Computed values

PbSnAu$_{2}$Li$_{2}$O$_{4}$ (C2) was studied in HISS+SOC, where its theoretical band gap equals 1.84 eV.